| Formula | Case | Theory | Remark | Result |
|---|---|---|---|---|
| Pca2_1 ZrO₂ (010) slab in vacuum (4 cation layers) | top and bottom surfaces each with 2 adsorbed H₂O per 27 Å² cell, polar direction c | one-shot HSE06 on r2SCAN+rVV10 orbitals and geometries | not checked against measurements; it may have no barrier to the lower form; sensitive to the arrangement of H; only metastable | ΔIP vs. bare film (bulk VBM reference, mean of both surfaces) -0.43 eV |
| pristine bixbyite In₂O₃(111) surface | reaction In(CF3COO)3* + 3 H* (on O) → In vacancy holding 3 H + In(CF3COO)3(g) at a top In atom (originally bonded to 5 O), 1.78 nm² supercell | rev-vdW-DF2//r2SCAN+rVV10 | not checked against measurements; a state may be metastable | etch product desorption energy 3.75 eV |
| gaseous IrCp(CO)(NCMe)⁻ | doublet, in loosely held pieces, anion of: (acetonitrile)(carbonyl)(cyclopentadienyl)iridium | ωB97X-D3(BJ) | - | ZPE 3.728 eV |
| an isolated pair of neutral Mn atoms | lowest electronic state found, spin-unrestricted | scalar-relativistic MP2 | unlike r2SCAN's | difference between the numbers of majority- and minority-spin electrons at 1.6 Å 2; difference between the numbers of majority- and minority-spin electrons at 2.2 Å 0.00 |
| TiN(001)/m-HfO₂(010)/TiN(001) stack with 7.5 extra O atoms per nm² | O atom (bonded to 3 Hf at 2.00 to 2.12 Å; 4.4 Å into the monoclinic HfO2(010) from the electrode's outer plane) in a stack | LAK ΔSCF on r2SCAN geometries | atoms' shifts narrowly missed their lab check; one small model of the interface; the oxide's binding energies are probably too high | O 1s XPS peak position in binding energy (E_F = 0, calibrated to one measured peak) 530.35 eV |
| CHCHCH* → C₂H₂* + CH* on Al/Rh-terminated RhAl(110) | - | rev-vdW-DF2 | not checked against measurements | reaction energy at infinite separation of the adsorbed species 0.15 eV |
| gaseous GeBr3 | name: tribromogermyl radical | CCSD(T)//ωB97X-D3(BJ) | not checked against measurements | first vertical ionization energy 9.01 eV; adiabatic IE 8.06 eV; VEA 3.05 eV; electron affinity E(optimized neutral) − E(optimized anion) 3.86 eV; vertical detachment energy (VDE) of the anion 4.41 eV |
| MeSH adsorbed on amorphous SiO2 with 2.1 OSiMe3 and 2.1 OH per nm² | coverage 0.69 per nm², intact | ωB97M-V//r2SCAN+rVV10 | not checked against measurements; distant slab atoms move, so it may depend on the cell's size; one small patch, and a learned potential made the glass; the surface is metastable, as it has a lower form | binding energy to the surface (negative if bound) -0.52 eV |